First-principles data

When the beryllium–carbon complex (Be_Al–C_N) in AlN (aluminum nitride) (charge +1, spin 1/2, about Cs symmetry, nucleus: Al with 3 N at 1.85 to 1.91 Å and 1 C at 2.23 Å, 2.23 Å from the atom with the most spin, mean of 2 alike) is calculated with PBEsol on HSE06 geometries (remark: this charge is never the stable one), the quadrupole coupling constant CQ(²⁷Al) is 11.6 MHz and the spin density integrated over the atom's Voronoi cell is 0.059 electrons.